Computed values

With DFT-r2SCAN, we obtain for CdIn2SeS3 (space group P1) an enthalpy of formation of -0.76 eV per atom.
With DFT-r2SCAN, we obtain for W2MoCrN4 (space group Cm) (remark: doubtful: it includes the strain energy of another functional's geometry) an enthalpy of formation of -0.38 eV per atom.
With MACE-MPA-0 (machine-learned potential), we obtain for NaLi3C2O6 (space group C2/m) an enthalpy of formation of -1.90 eV per atom.
With DFT-PBE, we obtain for In3NPAs (space group P3m1) (remark: doubtful: it includes the strain energy of another functional's geometry) an enthalpy of formation of 0.01 eV per atom.
With DFT-PBEsol, we obtain for Sn2GeSeTe2 (space group P3m1) (remark: doubtful: it includes the strain energy of another functional's geometry) an enthalpy of formation of -0.25 eV per atom.
Calculations on ZrTiN2 (space group R-3m) with DFT (LDA) (remark: doubtful: it includes the strain energy of another functional's geometry) yield an enthalpy of formation of -2.35 eV per atom.
Calculations on 3R-MoSSe (space group R3m) with PET-MAD-S 1.6+D3(BJ) (machine-learned potential) yield an enthalpy of formation of -0.91 eV per atom.
With PET-OMat-S (machine-learned potential), we obtain for TiNbCN (space group P4/mmm) an enthalpy of formation of -1.07 eV per atom.
With DFT-r2SCAN, we obtain for Cs3TaO8 (space group I-42m) an enthalpy of formation of -1.58 eV per atom.
With MACE-MPA-0 (machine-learned potential), we obtain for In2GaSb2As (space group Cm) an enthalpy of formation of -0.17 eV per atom.
Calculations on MgZn4S3O2 (space group Imm2) with r²SCAN+D3(BJ)-ATM yield an enthalpy of formation of -1.38 eV per atom.
Calculations on Y2ScInN4 (space group I-4m2) with DFT-PBE yield an enthalpy of formation of -1.18 eV per atom.